Calculated properties

With HSE06-D3(BJ)//r2SCAN+rVV10, we obtain for the reaction O-SiH2(NHtBu)* + MeOH → O-SiH2(OMe)* + tBuNH2 (co-reactant's ligand exchange; following O-H* + SiH2(NHtBu)2 → O-SiH2(NHtBu)* + tBuNH2; the grafted Si is bonded to one O of the surface) on low-cristobalite SiO2(101) carrying 4.9 single (Q³) SiOH groups per 100 Å² (1.63 nm² supercell) (remark: the saddle covers only part of the step) a calculated gap of the thin slab with its surface states (at the transition state) of 6.52 eV. Calculations on the etch step HBr(g) → Br (on 1 Al) + H (on 1 O), with the surface's O-Al and O-Al parted (HBr splitting its H-Br bond, starting over Al and O) on amorphous Al2O3 with 7.2 × 10¹⁴ F atoms/cm² (1.11 nm² surface cell) with HSE06-D3(BJ)//r2SCAN+rVV10 (remark: one patch of a glass that a learned potential made; the surface is metastable, as it has a lower form) yield a calculated gap of the thin slab with its surface states (before the step) of 5.53 eV, a highest occupied level of the slab (before the step, relative to vacuum) of -9.28 eV, a lowest unoccupied level of the slab (before the step, relative to vacuum) of -3.74 eV and a calculated gap of the thin slab with its surface states (at the transition state) of 5.31 eV.